DFT results

| Formula | Functional | Remark | Result |
|---|---|---|---|
| junction between AlAs₀.₁₂₅Sb₀.₈₇₅ and In₀.₁₂₅Al₀.₈₇₅Sb on a (001) Al₀.₇₅Ga₀.₂₅Sb substrate | HSE06 + SOC | - | conduction band lineup (In₀.₁₂₅Al₀.₈₇₅Sb measured from AlAs₀.₁₂₅Sb₀.₈₇₅) 0.0974 eV; valence band lineup (AlAs₀.₁₂₅Sb₀.₈₇₅ measured from In₀.₁₂₅Al₀.₈₇₅Sb) -0.123 eV; calculated band gap of AlAs₀.₁₂₅Sb₀.₈₇₅ 1.44 eV; calculated band gap of In₀.₁₂₅Al₀.₈₇₅Sb 1.42 eV |
| junction between In₀.₅Ga₀.₅P and In₀.₆₂₅Al₀.₁₂₅Ga₀.₂₅As₀.₂₅P₀.₇₅ on a (001) GaAs substrate | HSE06 + SOC | - | conduction band lineup (In₀.₆₂₅Al₀.₁₂₅Ga₀.₂₅As₀.₂₅P₀.₇₅ measured from In₀.₅Ga₀.₅P) -0.148 eV; valence band lineup (In₀.₅Ga₀.₅P measured from In₀.₆₂₅Al₀.₁₂₅Ga₀.₂₅As₀.₂₅P₀.₇₅) -0.173 eV; calculated band gap of In₀.₅Ga₀.₅P 1.94 eV; calculated band gap of In₀.₆₂₅Al₀.₁₂₅Ga₀.₂₅As₀.₂₅P₀.₇₅ 1.62 eV |
| junction between Ge and Si₀.₃₄₃₇₅Ge₀.₅₃₁₂₅Sn₀.₁₂₅ on a (110) Si₀.₁₈₇₅Ge₀.₈₁₂₅ substrate | HSE06 + SOC | - | conduction band lineup (Si₀.₃₄₃₇₅Ge₀.₅₃₁₂₅Sn₀.₁₂₅ measured from Ge) -0.106 eV; valence band lineup (Ge measured from Si₀.₃₄₃₇₅Ge₀.₅₃₁₂₅Sn₀.₁₂₅) 0.0919 eV; calculated band gap of Ge 0.662 eV; calculated band gap of Si₀.₃₄₃₇₅Ge₀.₅₃₁₂₅Sn₀.₁₂₅ 0.648 eV |
| junction between Al₀.₂₅Ga₀.₇₅Sb and Al₀.₆₈₇₅Ga₀.₃₁₂₅Sb on a (001) InAs substrate | HSE06 + SOC | - | conduction band lineup (Al₀.₆₈₇₅Ga₀.₃₁₂₅Sb measured from Al₀.₂₅Ga₀.₇₅Sb) 0.206 eV; valence band lineup (Al₀.₂₅Ga₀.₇₅Sb measured from Al₀.₆₈₇₅Ga₀.₃₁₂₅Sb) 0.194 eV; calculated band gap of Al₀.₂₅Ga₀.₇₅Sb 0.898 eV; calculated band gap of Al₀.₆₈₇₅Ga₀.₃₁₂₅Sb 1.30 eV |
| junction between Ge₀.₉₃₇₅Sn₀.₀₆₂₅ and Si₀.₅₆₂₅Ge₀.₄₃₇₅ on a (001) Ge substrate | HSE06 + SOC | - | conduction band lineup (Si₀.₅₆₂₅Ge₀.₄₃₇₅ measured from Ge₀.₉₃₇₅Sn₀.₀₆₂₅) -0.354 eV; valence band lineup (Ge₀.₉₃₇₅Sn₀.₀₆₂₅ measured from Si₀.₅₆₂₅Ge₀.₄₃₇₅) 0.469 eV; calculated band gap of Ge₀.₉₃₇₅Sn₀.₀₆₂₅ 0.534 eV; calculated band gap of Si₀.₅₆₂₅Ge₀.₄₃₇₅ 0.649 eV |
| Cd0.125Zn0.875O/ZnO on ZnO(0001) | HSE06 + SOC | - | conduction band lineup (ZnO measured from Cd₀.₁₂₅Zn₀.₈₇₅O) 0.277 eV; calculated band gap of Cd₀.₁₂₅Zn₀.₈₇₅O 2.12 eV; calculated band gap of ZnO 2.47 eV |
| junction between InAs₀.₀₆₂₅P₀.₉₃₇₅ and In₀.₆₂₅Ga₀.₃₇₅As₀.₈₇₅P₀.₁₂₅ on a (110) InP substrate | HSE06 + SOC | - | conduction band lineup (In₀.₆₂₅Ga₀.₃₇₅As₀.₈₇₅P₀.₁₂₅ measured from InAs₀.₀₆₂₅P₀.₉₃₇₅) -0.272 eV; valence band lineup (InAs₀.₀₆₂₅P₀.₉₃₇₅ measured from In₀.₆₂₅Ga₀.₃₇₅As₀.₈₇₅P₀.₁₂₅) -0.374 eV; calculated band gap of InAs₀.₀₆₂₅P₀.₉₃₇₅ 1.31 eV; calculated band gap of In₀.₆₂₅Ga₀.₃₇₅As₀.₈₇₅P₀.₁₂₅ 0.667 eV |
| junction between CdSe and InAs on a (110) GaSb substrate | HSE06 + SOC | this method failed a lab check: barrier for electrons | conduction band lineup (InAs measured from CdSe) -0.311 eV |
| junction between Si₀.₂₅Ge₀.₆₅₆₂₅Sn₀.₀₉₃₇₅ and Ge on a (110) Si₀.₂₅Ge₀.₆₅₆₂₅Sn₀.₀₉₃₇₅ substrate | HSE06 + SOC | - | conduction band lineup (Ge measured from Si₀.₂₅Ge₀.₆₅₆₂₅Sn₀.₀₉₃₇₅) -0.0937 eV; calculated band gap of Ge 0.628 eV |
| junction between In₀.₁₂₅Al₀.₆₈₇₅Ga₀.₁₈₇₅P₀.₆₂₅Sb₀.₃₇₅ and Al₀.₅₆₂₅Ga₀.₄₃₇₅As on a (001) GaAs substrate | HSE06 + SOC | - | conduction band lineup (Al₀.₅₆₂₅Ga₀.₄₃₇₅As measured from In₀.₁₂₅Al₀.₆₈₇₅Ga₀.₁₈₇₅P₀.₆₂₅Sb₀.₃₇₅) 0.219 eV; valence band lineup (In₀.₁₂₅Al₀.₆₈₇₅Ga₀.₁₈₇₅P₀.₆₂₅Sb₀.₃₇₅ measured from Al₀.₅₆₂₅Ga₀.₄₃₇₅As) 0.480 eV; calculated band gap of In₀.₁₂₅Al₀.₆₈₇₅Ga₀.₁₈₇₅P₀.₆₂₅Sb₀.₃₇₅ 1.26 eV; calculated band gap of Al₀.₅₆₂₅Ga₀.₄₃₇₅As 1.96 eV |
| junction between MgS₀.₂₅Se₀.₆₂₅Te₀.₁₂₅ and Hg₀.₅₆₂₅Cd₀.₄₃₇₅S₀.₅₆₂₅Se₀.₄₃₇₅ on a (001) InP substrate | HSE06 + SOC | - | conduction band lineup (Hg₀.₅₆₂₅Cd₀.₄₃₇₅S₀.₅₆₂₅Se₀.₄₃₇₅ measured from MgS₀.₂₅Se₀.₆₂₅Te₀.₁₂₅) -1.90 eV; valence band lineup (MgS₀.₂₅Se₀.₆₂₅Te₀.₁₂₅ measured from Hg₀.₅₆₂₅Cd₀.₄₃₇₅S₀.₅₆₂₅Se₀.₄₃₇₅) -0.520 eV; calculated band gap of MgS₀.₂₅Se₀.₆₂₅Te₀.₁₂₅ 3.12 eV; calculated band gap of Hg₀.₅₆₂₅Cd₀.₄₃₇₅S₀.₅₆₂₅Se₀.₄₃₇₅ 0.709 eV |
| junction between AlAs₀.₈₇₅Sb₀.₁₂₅ and GaAs₀.₉₃₇₅Sb₀.₀₆₂₅ on a (001) GaAs₀.₅Sb₀.₅ substrate | HSE06 + SOC | - | conduction band lineup (GaAs₀.₉₃₇₅Sb₀.₀₆₂₅ measured from AlAs₀.₈₇₅Sb₀.₁₂₅) -0.444 eV; valence band lineup (AlAs₀.₈₇₅Sb₀.₁₂₅ measured from GaAs₀.₉₃₇₅Sb₀.₀₆₂₅) -0.493 eV; calculated band gap of AlAs₀.₈₇₅Sb₀.₁₂₅ 1.54 eV; calculated band gap of GaAs₀.₉₃₇₅Sb₀.₀₆₂₅ 0.606 eV |
| junction between Zn₀.₃₁₂₅Cd₀.₆₈₇₅Te and InSb on a (110) InSb substrate | HSE06 + SOC | this method failed a lab check: barrier for electrons | conduction band lineup (InSb measured from Zn₀.₃₁₂₅Cd₀.₆₈₇₅Te) -0.469 eV |
| junction between Al₀.₅Ga₀.₅P₀.₅₆₂₅Sb₀.₄₃₇₅ and Ge on a (110) Cd₀.₆₂₅Mg₀.₃₇₅S substrate | HSE06 + SOC | this method failed a lab check: barrier for electrons | conduction band lineup (Ge measured from Al₀.₅Ga₀.₅P₀.₅₆₂₅Sb₀.₄₃₇₅) -0.520 eV |
| InAs/In0.375Al0.625As on In0.5Al0.5As(001) | HSE06 + SOC | - | conduction band lineup (In₀.₃₇₅Al₀.₆₂₅As measured from InAs) 0.872 eV; valence band lineup (InAs measured from In₀.₃₇₅Al₀.₆₂₅As) 0.440 eV; calculated band gap of InAs 0.318 eV; calculated band gap of In₀.₃₇₅Al₀.₆₂₅As 1.63 eV |
| junction between In₀.₈₁₂₅Ga₀.₁₈₇₅As and In₀.₇₅Al₀.₂₅As₀.₇₅Sb₀.₂₅ on a (001) InP substrate | HSE06 + SOC | - | conduction band lineup (In₀.₇₅Al₀.₂₅As₀.₇₅Sb₀.₂₅ measured from In₀.₈₁₂₅Ga₀.₁₈₇₅As) 0.357 eV; valence band lineup (In₀.₈₁₂₅Ga₀.₁₈₇₅As measured from In₀.₇₅Al₀.₂₅As₀.₇₅Sb₀.₂₅) -0.201 eV; calculated band gap of In₀.₈₁₂₅Ga₀.₁₈₇₅As 0.421 eV; calculated band gap of In₀.₇₅Al₀.₂₅As₀.₇₅Sb₀.₂₅ 0.578 eV |
| junction between Al₀.₆₈₇₅Ga₀.₃₁₂₅As and In₀.₇₅Ga₀.₂₅As₀.₁₂₅P₀.₈₇₅ on a (001) GaAs substrate | HSE06 + SOC | - | conduction band lineup (In₀.₇₅Ga₀.₂₅As₀.₁₂₅P₀.₈₇₅ measured from Al₀.₆₈₇₅Ga₀.₃₁₂₅As) -0.416 eV; valence band lineup (Al₀.₆₈₇₅Ga₀.₃₁₂₅As measured from In₀.₇₅Ga₀.₂₅As₀.₁₂₅P₀.₈₇₅) -0.0910 eV; calculated band gap of Al₀.₆₈₇₅Ga₀.₃₁₂₅As 1.95 eV; calculated band gap of In₀.₇₅Ga₀.₂₅As₀.₁₂₅P₀.₈₇₅ 1.45 eV |
| junction between β-Al₁.₂₅Ga₀.₇₅O₃ and β-Al₁.₂₅In₀.₂₅Ga₀.₅O₃ on a (010) β-Al₀.₅Ga₁.₅O₃ substrate | a dielectric-dependent hybrid + SOC | - | conduction band lineup (β-Al₁.₂₅In₀.₂₅Ga₀.₅O₃ measured from β-Al₁.₂₅Ga₀.₇₅O₃) -0.578 eV; calculated band gap of β-Al₁.₂₅Ga₀.₇₅O₃ 6.53 eV; calculated band gap of β-Al₁.₂₅In₀.₂₅Ga₀.₅O₃ 6.02 eV |
| Si0.25Ge0.75/Si on Si0.5Ge0.5(110) | HSE06 + SOC | - | conduction band lineup (Si measured from Si₀.₂₅Ge₀.₇₅) -0.396 eV; valence band lineup (Si₀.₂₅Ge₀.₇₅ measured from Si) 0.556 eV; calculated band gap of Si₀.₂₅Ge₀.₇₅ 0.815 eV; calculated band gap of Si 0.975 eV |
| junction between Si₀.₇₈₁₂₅Ge₀.₂₁₈₇₅ and Si₀.₉₃₇₅Sn₀.₀₆₂₅ on a (001) Si₀.₅₆₂₅Ge₀.₄₃₇₅ substrate | HSE06 + SOC | - | conduction band lineup (Si₀.₉₃₇₅Sn₀.₀₆₂₅ measured from Si₀.₇₈₁₂₅Ge₀.₂₁₈₇₅) -0.0417 eV; valence band lineup (Si₀.₇₈₁₂₅Ge₀.₂₁₈₇₅ measured from Si₀.₉₃₇₅Sn₀.₀₆₂₅) 0.0257 eV; calculated band gap of Si₀.₇₈₁₂₅Ge₀.₂₁₈₇₅ 0.911 eV; calculated band gap of Si₀.₉₃₇₅Sn₀.₀₆₂₅ 0.895 eV |
| junction between InAs₀.₅₆₂₅P₀.₄₃₇₅ and In₀.₆₈₇₅Ga₀.₃₁₂₅P on a (001) InP substrate | HSE06 + SOC | - | conduction band lineup (In₀.₆₈₇₅Ga₀.₃₁₂₅P measured from InAs₀.₅₆₂₅P₀.₄₃₇₅) 0.339 eV; valence band lineup (InAs₀.₅₆₂₅P₀.₄₃₇₅ measured from In₀.₆₈₇₅Ga₀.₃₁₂₅P) 0.223 eV; calculated band gap of InAs₀.₅₆₂₅P₀.₄₃₇₅ 0.767 eV; calculated band gap of In₀.₆₈₇₅Ga₀.₃₁₂₅P 1.33 eV |
| junction between SrSn₀.₇₅Ge₀.₂₅O₃ and Sr₀.₅Pb₀.₅Sn₀.₇₅Ge₀.₂₅O₃ on a (001) SrTiO₃ substrate | a dielectric-dependent hybrid + SOC | this method failed a lab check: barrier for electrons | conduction band lineup (Sr₀.₅Pb₀.₅Sn₀.₇₅Ge₀.₂₅O₃ measured from SrSn₀.₇₅Ge₀.₂₅O₃) -0.0697 eV |
| In0.5Ga0.5P/AlAs on In0.125Ga0.875As(001) | HSE06 + SOC | - | conduction band lineup (AlAs measured from In₀.₅Ga₀.₅P) -0.00445 eV; valence band lineup (In₀.₅Ga₀.₅P measured from AlAs) 0.101 eV; calculated band gap of In₀.₅Ga₀.₅P 1.84 eV; calculated band gap of AlAs 1.93 eV |
| junction between Zn₀.₅Cd₀.₅Se and Zn₀.₁₈₇₅Cd₀.₁₂₅Mg₀.₆₈₇₅Se on a (001) InP substrate | HSE06 + SOC | - | conduction band lineup (Zn₀.₁₈₇₅Cd₀.₁₂₅Mg₀.₆₈₇₅Se measured from Zn₀.₅Cd₀.₅Se) 0.615 eV; valence band lineup (Zn₀.₅Cd₀.₅Se measured from Zn₀.₁₈₇₅Cd₀.₁₂₅Mg₀.₆₈₇₅Se) 0.539 eV; calculated band gap of Zn₀.₅Cd₀.₅Se 1.75 eV; calculated band gap of Zn₀.₁₈₇₅Cd₀.₁₂₅Mg₀.₆₈₇₅Se 2.90 eV |
| junction between In₀.₈₇₅Ga₀.₁₂₅As and InAs₀.₇₅P₀.₂₅ on a (001) GaSb substrate | HSE06 + SOC | - | conduction band lineup (InAs₀.₇₅P₀.₂₅ measured from In₀.₈₇₅Ga₀.₁₂₅As) 0.125 eV; valence band lineup (In₀.₈₇₅Ga₀.₁₂₅As measured from InAs₀.₇₅P₀.₂₅) 0.0917 eV; calculated band gap of In₀.₈₇₅Ga₀.₁₂₅As 0.218 eV; calculated band gap of InAs₀.₇₅P₀.₂₅ 0.435 eV |
| MgS/Zn0.6875Mg0.3125Se on GaAs(001) | HSE06 + SOC | - | conduction band lineup (Zn₀.₆₈₇₅Mg₀.₃₁₂₅Se measured from MgS) -0.508 eV; valence band lineup (MgS measured from Zn₀.₆₈₇₅Mg₀.₃₁₂₅Se) -1.44 eV; calculated band gap of MgS 4.53 eV; calculated band gap of Zn₀.₆₈₇₅Mg₀.₃₁₂₅Se 2.59 eV |
| junction between In₀.₀₆₂₅Ga₀.₉₃₇₅As and In₀.₂₅Al₀.₁₈₇₅Ga₀.₅₆₂₅As on a (001) GaAs substrate | HSE06 + SOC | - | conduction band lineup (In₀.₂₅Al₀.₁₈₇₅Ga₀.₅₆₂₅As measured from In₀.₀₆₂₅Ga₀.₉₃₇₅As) 0.0477 eV; valence band lineup (In₀.₀₆₂₅Ga₀.₉₃₇₅As measured from In₀.₂₅Al₀.₁₈₇₅Ga₀.₅₆₂₅As) 0.0252 eV; calculated band gap of In₀.₀₆₂₅Ga₀.₉₃₇₅As 1.19 eV; calculated band gap of In₀.₂₅Al₀.₁₈₇₅Ga₀.₅₆₂₅As 1.26 eV |
| junction between GaSb and In₀.₇₅Al₀.₂₅As₀.₉₃₇₅Sb₀.₀₆₂₅ on a (001) GaSb substrate | HSE06 + SOC | - | conduction band lineup (In₀.₇₅Al₀.₂₅As₀.₉₃₇₅Sb₀.₀₆₂₅ measured from GaSb) -0.576 eV; valence band lineup (GaSb measured from In₀.₇₅Al₀.₂₅As₀.₉₃₇₅Sb₀.₀₆₂₅) 0.567 eV; calculated band gap of GaSb 0.589 eV; calculated band gap of In₀.₇₅Al₀.₂₅As₀.₉₃₇₅Sb₀.₀₆₂₅ 0.580 eV |
| junction between GaAs₀.₇₅P₀.₂₅ and AlP on a (001) AlP substrate | HSE06 + SOC | - | conduction band lineup (AlP measured from GaAs₀.₇₅P₀.₂₅) -0.604 eV; valence band lineup (GaAs₀.₇₅P₀.₂₅ measured from AlP) 1.16 eV; calculated band gap of GaAs₀.₇₅P₀.₂₅ 1.69 eV; calculated band gap of AlP 2.25 eV |
| junction between Zn₀.₁₂₅Cd₀.₈₇₅Te and MgS₀.₁₂₅Te₀.₈₇₅ on a (001) MgS₀.₁₂₅Te₀.₈₇₅ substrate | HSE06 + SOC | - | conduction band lineup (MgS₀.₁₂₅Te₀.₈₇₅ measured from Zn₀.₁₂₅Cd₀.₈₇₅Te) 0.736 eV; valence band lineup (Zn₀.₁₂₅Cd₀.₈₇₅Te measured from MgS₀.₁₂₅Te₀.₈₇₅) 0.775 eV; calculated band gap of Zn₀.₁₂₅Cd₀.₈₇₅Te 1.29 eV; calculated band gap of MgS₀.₁₂₅Te₀.₈₇₅ 2.80 eV |
| junction between Zn₀.₁₈₇₅Cd₀.₈₁₂₅Se and Zn₀.₁₈₇₅Cd₀.₅Mg₀.₃₁₂₅S₀.₄₃₇₅Se₀.₅₆₂₅ on a (001) InP substrate | HSE06 + SOC | - | conduction band lineup (Zn₀.₁₈₇₅Cd₀.₅Mg₀.₃₁₂₅S₀.₄₃₇₅Se₀.₅₆₂₅ measured from Zn₀.₁₈₇₅Cd₀.₈₁₂₅Se) 0.437 eV; valence band lineup (Zn₀.₁₈₇₅Cd₀.₈₁₂₅Se measured from Zn₀.₁₈₇₅Cd₀.₅Mg₀.₃₁₂₅S₀.₄₃₇₅Se₀.₅₆₂₅) 0.464 eV; calculated band gap of Zn₀.₁₈₇₅Cd₀.₈₁₂₅Se 1.46 eV; calculated band gap of Zn₀.₁₈₇₅Cd₀.₅Mg₀.₃₁₂₅S₀.₄₃₇₅Se₀.₅₆₂₅ 2.36 eV |
| junction between In₀.₈₇₅Al₀.₁₂₅P and MgS₀.₅₆₂₅Te₀.₄₃₇₅ on a (110) InP substrate | HSE06 + SOC | this method failed a lab check: barrier for electrons | conduction band lineup (MgS₀.₅₆₂₅Te₀.₄₃₇₅ measured from In₀.₈₇₅Al₀.₁₂₅P) 0.815 eV |